Simulation summary

r2SCAN+rVV10 predicts that In-doped m-Hf0.5Zr0.5O2 (P21/c), 12.5 cat% In, with 3.12% compensating O vacancies (stress-free, one quasi-random Hf14Zr14In4O62 cell) (remark: not checked against measurements) has a calculated band gap (counting any defect levels) of 4.01 eV.

DD-PBE0 on r2SCAN+rVV10 geometries predicts that perovskite SrHfO3 with 1 substitutional Ca_Hf and 1 V_O in 8 formula units (lowest arrangement found, stress-free, space group P1) (remark: not checked against measurements) has a calculated band gap of 4.74 eV.

DFT-HSE06 gives cation-codoped polar orthorhombic ZrO2 containing Sc (12.5% of cation sites) and Ta (12.5% of cation sites) (stress-free, one quasi-random Zr24Sc4Ta4O64 cell) (remark: not checked against measurements) a calculated band gap (counting any defect levels) of 5.23 eV.

DFT-PBEsol predicts that vacancy-compensated Al-doped Pca2₁ ZrO2, Al on 6.25% of cation sites and vacancies on 1.56% of O sites ((001) film at 0% biaxial strain, one quasi-random Zr30Al2O63 cell) (remark: not checked against measurements) has a calculated band gap (counting any defect levels) of 3.58 eV.

DFT-r2SCAN gives polar orthorhombic (Pca21) ZrO2 with Ge on 6.25% of the cation sites (clamped to the polar phase's (001) plane at -3% biaxial strain, in its own lowest orientation, one quasi-random Zr30Ge2O64 cell) (remark: not checked against measurements) a calculated band gap (counting any defect levels) of 4.32 eV.

HSE06 on r2SCAN+rVV10 geometries gives cubic zinc-blende AlN with Zr substituted on 12.5% of the cation sites and 4.17% of the cation sites left vacant for charge compensation (stress-free, one quasi-random Al40Zr6N48 cell) (remark: this method missed its lab check) a calculated band gap (counting any defect levels) of 2.75 eV.

HSE06 on r2SCAN+rVV10 geometries gives (Al,Ge):ZrO2, tetragonal P42/nmc, 6.25% Al plus 3.12% Ge cation-site substitution with compensating vacancies on 1.56% of O sites (stress-free, one quasi-random Zr29Al2GeO63 cell) (remark: not checked against measurements) a calculated band gap (counting any defect levels) of 5.51 eV.

DD-PBE0 on r2SCAN+rVV10 geometries predicts that layered perovskite Sr3Ti2O7 (Ruddlesden-Popper type) with Ba occupying 4 of the Sr sites in every 2 formula units (lowest arrangement found, stress-free, space group Fmm2) (remark: not checked against measurements) has a calculated band gap of 3.74 eV.